formula  symmetry  system  theory  remark  result
monoclinic zirconium oxide  P2_1/c  vacancy–vacancy defect pair (Va_{O}–Va_{Zr}), lowest-energy configuration for each charge state  hybrid DFT (HSE06)  not checked against measurements  minimum principal component of the elastic dipole tensor, charge state -2, Fermi level at the valence band maximum (positive for expansion) -1.9 eV; middle eigenvalue of the elastic dipole tensor, charge state -2, E_F at the valence band maximum (positive for lattice expansion) 4.1 eV; largest principal value of the elastic dipole tensor in charge state -2 with the Fermi level at the VBM (positive for lattice expansion) 9.6 eV
an O vacancy holding one H in amorphous In-Ga-Zn oxide (In:Ga:Zn = 4:1:1)  -  mean over sites  DD-PBE0  a learned potential made the glass; not checked against measurements; leaves out sites that trap nothing, so probably too deep for the whole film; some of its traps are shallow in r2SCAN, and may ionise in a larger cell  (+/-) defect level below the bottom of the conduction band -0.65 eV; E_c − E(+1/-1), both charge states taken after any downhill hop -0.72 eV
aluminium nitride (AlN)  -  germanium–nitrogen defect pair (Ge_{Al}–N_{i}), charge -2, atom: N with 1 Ge at 1.76 Å and 4 Al at 2.03 to 2.09 Å, part of the defect  PBEsol ΔSCF on r2SCAN geometries  such values missed their lab check  N 1s core-level shift relative to the perfect crystal -2.25 eV
free-standing (011) slab of polar orthorhombic (Pca21) Hf0.5Zr0.5O2 with 8 cation layers  -  c as the polar axis, Hf and Zr alternating plane by plane, 37 Å² slab cell carrying 1 added Cl⁻ on its positive face and the same number of added H⁺ on its negative face  PBEsol on r2SCAN+rVV10 geometries  not checked against measurements; sensitive to the arrangement of H  vacuum level (VL) offset of the +P face with respect to the −P face 2.49 eV
F-for-O substitution in amorphous In-Zn oxide with 2 In to every 1 Zn  -  O site originally coordinated by three In at 2.11, 2.14 and 2.16 Å and one Zn at 2.39 Å  DFT (r2SCAN)  a learned potential made the glass; not checked against measurements; one site in one model; in a larger cell the conduction band may take its electrons; includes a lasting rearrangement of the glass  (+/-) defect level below the bottom of the conduction band -1.19 eV
the aqueous equilibrium [Zn(H2O)6]²⁺ + C6H4N3⁻ ⇌ [Zn(C6H4N3)(H2O)5]⁺ + H2O  -  ligand, in any protonation state: benzotriazole  ωB97M-V/SMD//B3LYP-D4 with 12 explicit outer waters  this method missed its lab check; the method's mean absolute error on like measurements is 1.8 log units  base-10 logarithm of the binding constant K at 25 °C 4.1; ΔG°_rxn(25 °C) -23.1 kJ/mol
reaction Ti(CH3)2Cp2* → Ti(cyclo[CCHCHCHCH])(CH3)2(Cp)* + H* on Al-terminated Al3Ti(110) precovered with 2.7 CH3CH(CH2)CH3 per nm²  -  cell cross-section 1.87 nm^2  r2SCAN+rVV10//rev-vdW-DF2  the same calculation in rev-vdW-DF2 missed its lab check on clean surfaces' barriers; the barrier may be too high, as the path starts above the reactants' lowest state; the clean surface's value is doubtful  transition-state energy relative to that on the clean surface, both referenced to the gas phase 0.10 eV
elemental silicon (Si)  -  indium–fluorine defect pair (In_{Si}–F_{i}), lowest-energy configuration for each charge state  hybrid DFT (HSE06)  -  lowest principal elastic dipole moment at charge 0 (positive sign: defect expands the lattice) 10.9 eV; middle principal value of the elastic dipole tensor P_ij at q = 0 (positive = expands the crystal) 12.1 eV; maximum eigenvalue of the elastic dipole tensor P_ij for q = 0 (positive = expansive) 20.3 eV
B substituting for one Ru atom at a depth of 4.6 Å in Ru(10-10)  -  -  BEEF-vdW on rescaled rev-vdW-DF2 geometries  the same calculation in rev-vdW-DF2 missed its lab check on pure metals  E_form(B_Ru) with respect to BH3(g) − 3/2 H2(g) and solid Ru 1.09 eV
Mg/Zr co-doped zinc-blende GaN (8.33% Mg and 8.33% Zr, as fractions of cation sites)  -  0 GPa, Ga40Mg4Zr4N48 quasirandom supercell, single configuration  DFT-PBEsol  not checked against measurements  unit-cell dimension a 4.554 Å
Ag  Fm-3m  Cu on Ag's site at the top of the slip by 1/6[11-2] on (111)  DFT (r2SCAN)  not checked against measurements  E_seg at the site nearest the fault plane, negative for binding 0.009 eV; minimum segregation energy among sites near the fault, negative if attractive 0.001 eV; Δγ per 1% of sites (dilute random solution estimate) -0.2 mJ/m²
gas-phase dissociation SiMe(NC4H8)⁺ → Si(NC4H8) + CH3⁺  -  ligand: pyrrolidino  ωB97M-V//ωB97X-D3(BJ)  not checked against measurements  ΔE_diss(0 K) 5.43 eV
O vacancy with added N near the amorphous HfO2/amorphous In2O3 interface  -  5.4 Å deep in a-HfO2, measured from interface 1  HISS  one site in one model; shallow levels aren't counted; the defect moves or rebonds away from this site; includes a wider rearrangement of the stack  stable charge state q at E_F = E_V (amorphous In2O3) 4 e; charge state of lowest formation energy at the conduction band minimum of amorphous In2O3 -1 e
polar orthorhombic (Pca21) HfO2  -  (011) film at 0% biaxial strain, lowest unconstrained path found for polarization reversal in 32 formula units  DFT (r2SCAN)  not checked against measurements  ferroelectric switching barrier 56.5 meV per formula unit
an interstitial O2 molecule in amorphous In-Ga oxide (In:Ga = 1:2)  -  mean over sites beside voids  HISS  a learned potential made the glass; not checked against measurements, and a related check on crystals missed  (0/2-) defect level below the bottom of the conduction band 1.21 eV; (0/-) defect level below the bottom of the conduction band 1.37 eV; (-/2-) defect level below the bottom of the conduction band 1.06 eV
Si(001)-(2×1) with all other surface sites capped by H  -  reaction Si3H8(g) → SiH(SiH3)2* + H* (dissociative adsorption) at the two atoms of one dimer (bare Ge and bare Ge), periodic surface cell, 2.36 nm²  transition-state theory on HSE06-D3(BJ)//r2SCAN+rVV10  r2SCAN+rVV10 missed its lab check on barriers  log₁₀ of the rate of crossing the barrier from the gas, per free site, in s⁻¹, at p = 1 Torr and T = 400 °C 2.2; log₁₀ of the rate of crossing the barrier from the gas, per free site, in s⁻¹, at p = 1 Torr and T = 600 °C 1.9; log₁₀ of the rate of crossing the barrier from the gas, per free site, in s⁻¹, at p = 1 Torr and T = 800 °C 1.7; log₁₀ of the rate of crossing the barrier from the gas, per free site, in s⁻¹, at p = 1 Torr and T = 1000 °C 1.7; log10 of the rate constant in s⁻¹ from the adsorbed state at 400 °C 8.6; log10 of the rate constant in s⁻¹ from the adsorbed state at 600 °C 9.4
amorphous SiO2 surface carrying 4.1 × 10¹⁴ OH/cm²  -  band of the antisymmetric deformation of CH3 bonded to C (mixed with the scissor of CH2 bonded to C and N; 4 modes per cell) at the reacting site after the step O-H* + O-Hf(NEtMe)3* → (O)2Hf(NEtMe)2* + HNEtMe (earlier: Hf(NEtMe)4 binds at O-H and loses NEtMe as HNEtMe), supercell cross-section 1.5 nm²  DFT-PBEsol  not checked against measurements; one small patch, and a learned potential made the glass; the product may have lower forms; rough, from few k-points  in-plane IR intensity per cell (x + y) 28 km/mol
bare W(110) slab  -  reaction Mo(MeCp)(CO)2(NO) → O* + C8H7MoNO2* (Mo(MeCp)(CO)2(NO) = dicarbonyl(methylcyclopentadienyl)(nitrosyl)molybdenum), simulation cell cross-section 1.13 nm²  r2SCAN+rVV10  not checked against measurements  E(adsorbed products) − E(separated reactants) -11.29 eV
cubic cobalt disilicide (CoSi2)  Fm-3m  vanadium incorporated on the cobalt sublattice  DFT (r2SCAN)  not checked against measurements  formation energy relative to the most stable V site in the extreme Co-rich limit, where a native defect has zero formation energy 2.81 eV; formation energy relative to the most stable V site in the extreme Si-rich limit, where a native defect has zero formation energy 1.87 eV; relative formation energy of V (most stable site = 0) at chemical potentials midway between the two limits 2.34 eV
the gas-phase dissociative ionization e⁻ + BCl2(NH2) → BCl(NH2) + Cl⁺ + 2 e⁻  -  -  r2SCAN-D4//ωB97X-D3(BJ)  not checked against measurements  thermochemical threshold at 0 K 18.06 eV
monoclinic (P21/c) ZrO2 with uncompensated vacancies on 3.12% of the O sites  -  clamped to the polar phase's (001) plane at -2% biaxial strain, in its own lowest orientation, Zr32O62 cell  r2SCAN+rVV10  -  calculated density 5.980 g/cm3; effective infrared-active mode frequency 372 cm⁻¹
amorphous InGaZnO_x (In/Ga/Zn molar ratio 1/1/2)  -  Zn atom (bonded to 4 O; 3.35 Å from the defect) at an O vacancy (charge +2; the missing O was bonded to 2 Ga and 1 Zn; nearest metals Ga at 1.7 Å, Zn at 1.9 Å, Ga at 1.9 Å, Zn at 3.3 Å and In at 3.3 Å)  DFT (r2SCAN)  such values missed their lab check; a learned potential made the glass; the structure isn't a minimum in HSE06; includes a lasting rearrangement of the glass  C_Q(⁶⁷Zn) 29.6 MHz; asymmetry η_Q of the quadrupole coupling tensor 0.42
InF3 (01-12) surface  -  ligand transfer F* + AlCl(CH3)2 → Cl* + AlF(CH3)2, which hands Cl to a top In atom (originally bonded to 6 F), 1.17 nm^2 surface supercell  HSE06-D3(BJ)//r2SCAN+rVV10  r2SCAN+rVV10 missed its lab check on barriers; a higher saddle may lie on the way; a lower path may exist; other bonds change too; the barrier may be largely the molecule's release from another site; the saddle may be that of another motion  E_TS − E_products(ads) 1.71 eV; overall barrier including desorption (largest rise from any state to a later one) 2.59 eV
gaseous SiCl2(NCO)  -  name: dichloro(isocyanato)silicon  binary-encounter-Bethe (BEB) theory on Hartree-Fock orbitals with an ωB97M-V threshold  not checked against measurements  ⟨σ_ion v⟩ for Maxwellian electrons at kT_e = 2 eV 2.3e-16 m³/s; ⟨σ_ion v⟩ for Maxwellian electrons at kT_e = 3 eV 1.9e-15 m³/s; ⟨σ_ion v⟩ for Maxwellian electrons at kT_e = 5 eV 1.4e-14 m³/s; ⟨σ_ion v⟩ for Maxwellian electrons at kT_e = 10 eV 7.7e-14 m³/s